Simulation summary

At the transition-state theory on optB88-vdW//r2SCAN+rVV10 level, trimethylaluminium adsorbed on amorphous Si3N4 with surface densities of 4.3 NH2 and 4.3 NH per nm² (simulation cell cross-section 1.16 nm²) (remark: not checked against measurements; one patch of a glass that a learned potential made; the slab has a lower form) shows an Arrhenius Ea for molecular desorption at 250 °C of 1.51 eV, a log10 of the first-order rate constant for molecular desorption in s⁻¹ at 150 °C of 1.0, a log10 of the first-order rate constant for molecular desorption in s⁻¹ at 250 °C of 4.4, a log10 of the first-order rate constant for molecular desorption in s⁻¹ at 350 °C of 6.7 and a log10 of the first-order rate constant for molecular desorption in s⁻¹ at 450 °C of 8.4.
According to transition-state theory on optB88-vdW//r2SCAN+rVV10, MoO2Cl2 adsorbed on a full inhibitor layer of pyridine (bound by pyridine → C5H4N* + ½ H2; 4.7 per nm²), less one molecule per cell, on bare W(110) (1.48 nm² cell) (remark: not checked against measurements; it binds more strongly between the inhibitors; the adsorbed precursor has a lower state, perhaps behind a barrier; the inhibitors move aside, over an unknown barrier; with estimated vibrations) has an Arrhenius Ea for molecular desorption at 400 °C of 1.92 eV, a log10 of the first-order rate constant for molecular desorption in s⁻¹ at 250 °C of -0.5, a log10 of the first-order rate constant for molecular desorption in s⁻¹ at 400 °C of 3.6 and a log10 of the first-order rate constant for molecular desorption in s⁻¹ at 550 °C of 6.2.
At the transition-state theory on r2SCAN+rVV10 level, trichloro(cyclopentadienyl)hafnium adsorbed on a-HfO2 with a surface OH coverage of 6.7 per nm² (simulation cell cross-section 1.19 nm²) (remark: not checked against measurements; one patch of a glass that a learned potential made) shows an Arrhenius Ea for molecular desorption at 250 °C of 2.27 eV, a lg(A/s⁻¹) for desorption of the undissociated molecule, T = 250 °C of 19.2, a log10 of the first-order rate constant for molecular desorption in s⁻¹ at 150 °C of -7.9, a log10 of the first-order rate constant for molecular desorption in s⁻¹ at 250 °C of -2.7, a log10 of the first-order rate constant for molecular desorption in s⁻¹ at 350 °C of 0.8 and a log10 of the first-order rate constant for molecular desorption in s⁻¹ at 450 °C of 3.3.
At the transition-state theory on optB88-vdW//r2SCAN+rVV10 level, (dimethylamino)trimethylsilane adsorbed on amorphous Al2O3 with no terminating surface groups (simulation cell cross-section 1.11 nm²) (remark: not checked against measurements; one patch of a glass that a learned potential made) shows an Arrhenius Ea for molecular desorption at 250 °C of 1.82 eV, a log10 of the first-order rate constant for molecular desorption in s⁻¹ at 150 °C of -2.6, a log10 of the first-order rate constant for molecular desorption in s⁻¹ at 250 °C of 1.6, a log10 of the first-order rate constant for molecular desorption in s⁻¹ at 350 °C of 4.4 and a log10 of the first-order rate constant for molecular desorption in s⁻¹ at 450 °C of 6.4.